Simulation summary

ferroelectric lithium metatantalate (space group R3c), at a pressure of 15 GPa by DFT (r2SCAN) => lattice constant a 4.962 Å, lattice constant c 13.49 Å, density 8.173 g/cm³, mean distance to the nearest neighbour 1.897 Å, shortest distance from Li to its first shell of neighbours 1.914 Å, longest distance from Li to its first shell of neighbours 2.170 Å [experiment: LiTaO3 (R3c) at ambient pressure: a = 5.154, c = 13.783 Å (single crystal); LiTaO3 (trigonal, R3c) at ambient pressure: density 7.45 g/cm³ (single crystal, 298 K)]
BaSr2CaO4 (space group Cmmm), -2.4% biaxial strain in the (001) plane by MS2 => energy relative to the unstrained cell 11.70 meV/atom, mean in-plane stress, positive in tension -4.598 GPa